Crystal; Case; Functional; Remark; Result
GaN; aluminum substitutional on gallium paired with a native nitrogen interstitial (Al_Ga–N_i), charge -1; DFT-r2SCAN; -; Bader charge of one Ga atom 3.7 Å from the defect center 1.61 e
TaF5 adsorbed on bare Mo(110); coverage 0.89 per nm², intact; r2SCAN+rVV10; partly dissociated, with a bond stretched by over 18%; "shortest Ta(adsorbate)-Mo(surface) bond length 2.58 Å; shortest F(adsorbate)-Mo(surface) bond length 2.19 Å; largest Ta-F bond length change, adsorbed minus free molecule 0.384 Å"
non-crystalline InGaZnO4; "O atom (neighbours Ga at 1.94 Å (which has 5 O), In at 2.08 Å (6 O), Zn at 2.12 Å (5 O), In at 2.39 Å (6 O); 2.18 Å from the defect) at an O vacancy (charge +2; the missing O was bonded to 1 In and 3 Zn; nearest metals Zn at 2.0 Å, Zn at 2.1 Å, In at 2.3 Å, Zn at 2.6 Å and In at 3.2 Å), 1 eV broadening, energy scale calibrated to ZnO's measured peak"; LAK with a full core hole on r2SCAN geometries; "such values missed their lab check; a learned potential made the glass"; "O K-edge onset energy (σ = 0.25 Mb) 531.52 eV; O K-edge XAS centroid (528–548 eV) 538.66 eV; energy of the 1st of 4 peaks in the oxygen K-edge X-ray absorption spectrum 532.6 eV; O K-edge photoabsorption peak location (no. 2 of 4) 533.9 eV; position of the 3rd of 4 oxygen K-edge X-ray absorption peaks 538.7 eV; E_peak (O K-edge XAS, peak 4 of 4) 541.5 eV"
a-SiO2 (4.1 OH/nm²); "surface O atom (bonded to Si, and to Al of the adsorbate; 2.2 Å below the adsorbate-free surface's top heavy atom) beside reacted AlHMe2 (split into C2H6Al (on O) and H (on Si)), coverage 0.69 per nm²"; r2SCAN+rVV10; "one small patch, and a learned potential made the glass; the surface is metastable, as it has a lower form; other products may be lower"; "O–Si bond length 1.60 Å; O–Al(ads) bond length 1.77 Å"